Computed values

In3GaTe4 in I-42m, no. 121, (100) face, 12.4 Å film / PBEsol / surface energy 0.2 J m-2
MgCdZn2S4 in Cm, no. 8, (010) face, 7.8 Å film / LDA (remark: doubtful: it includes the strain energy of another functional's geometry) / surface energy 0.6 J m-2
AgY in Pm-3m, (110) surface, 15.2 Å film / r2SCAN / surface energy 1.1 J m-2
MgZnSe2 in R3m, (11-20) surface, 6.1 Å film / PET-OMAD-S (machine-learned potential) / surface energy 0.4 J m-2
Ga2SiTe in P3m1, no. 156, (11-20) face, 4.1 Å film / PET-MAD-S 1.6 (machine-learned potential) / surface energy 0.5 J m-2
Cu3Au-type HfIr3, (111) face, 9.1 Å film / PET-MAD-S 1.6 (machine-learned potential) / surface energy 2.7 J m-2
NbS in P-6m2, (11-20) surface, 4.9 Å film / MS2 (remark: doubtful: it includes the strain energy of another functional's geometry) / surface energy 1.1 J m-2
cubic sodium tetraselenoantimonate, (001) face, 7.4 Å film / r²SCAN+D4 (remark: doubtful: it includes the strain energy of another functional's geometry) / surface energy 0.3 J m-2
SrCaGe in Pnma, no. 62, (001) face, 13.8 Å film / PBEsol+D3(BJ) (remark: doubtful: it includes the strain energy of another functional's geometry) / surface energy 1.0 J m-2
Ta2MoSi6 in C222, (001) surface, 19.6 Å film / PET-MAD-S 1.6 (machine-learned potential) / surface energy 2.3 J m-2
Sn3C2Ge in P3m1, no. 156, (11-20) face, 5.7 Å film / PBE / surface energy 0.3 J m-2
TiNbMo2 in Imm2, (010) surface, 6.6 Å film / LDA (remark: doubtful: it includes the strain energy of another functional's geometry) / surface energy 2.9 J m-2